First-principles data

Ba2Pt4SnGe3 (P-4m2) / r²SCAN / ratio of absorption cross-section to particle volume for a small sphere suspended in water at wavelengths of 400 to 700 nm: 27 μm²/μm³ / ratio of absorption cross-section to particle volume for a small sphere suspended in water at wavelengths of 700 to 1350 nm: 5.7 μm²/μm³